Calculated properties

Calculations on Ni thermal ALD on Ni(111) with Ni(CH₂CHCH₂)₂ as the precursor and HCHO as the co-reactant (doses: 10 Pa for 2 s then 100 Pa for 10 s, with 5 s purges) with a mean-field microkinetic model on r2SCAN+rVV10//rev-vdW-DF2 (worse than guessing on published processes) (remark: this model missed its lab check; the model has no sink for the precursor's carbon, so any that stays limits growth; unlimited, CVD-like growth from an endless supply of gas, with solid C favoured) yield a net Ni GPC at 300 °C of 0.76 atoms/nm² and a net Ni GPC at 400 °C of 2.7 atoms/nm². With a mean-field microkinetic model on r2SCAN+rVV10//rev-vdW-DF2 (worse than guessing on published processes), we obtain for NiSi growth by thermal ALD (Ni(C5H5)(NO) → Si₃H₈) on NiSi(111) with Ni/Si termination (doses: 10 Pa for 2 s then 100 Pa for 10 s, with 5 s purges) (remark: this model missed its lab check; the model has no sink for the precursor's carbon, so any that stays limits growth; saturation is unsure, as dense layers rebuild the surface; no growth of NiSi, with solid Si3N4 favoured; that may be false, as this functional puts deposition too far uphill) a net Ni GPC at 200 °C of 0.0056 atoms/nm² and a net Si GPC at 200 °C of 0.040 atoms/nm². Calculations on thermal ALD of NiSi2 on Si-terminated NiSi2(111) from Ni(EtCp)2, then SiCl4, then H2 (doses: 10 Pa for 2 s then 100 Pa for 10 s then 100 Pa for 10 s, with 5 s purges) with a mean-field microkinetic model on optB88-vdW//rev-vdW-DF2 (worse than guessing on published processes) (remark: this model missed its lab check; growth from the precursor alone may be false; the model has no sink for the precursor's carbon, so any that stays limits growth; saturation is unsure, as dense layers rebuild the surface; no growth of NiSi2; that may be false, as this functional puts deposition too far uphill; deposition starts late, within 200 more cycles) yield a net Ni GPC at 100 °C of 0.0089 atoms/nm² and a net Si GPC at 100 °C of 0.00 atoms/nm².